Sc2IrAl3 in R-3m by r2SCAN => volume 17.0 Å^3/atom
tetragonal Ca$_2$Rh$_4$GeP$_3$ in P-4m2, No. 115 by r2SCAN => volume 16.3 Å^3/atom
orthorhombic HoPtGa in Pnma, No. 62 by r2SCAN => volume 19.1 Å^3/atom
tetragonal HoTiSi in P4/nmm, No. 129 by r2SCAN => volume 20.3 Å^3/atom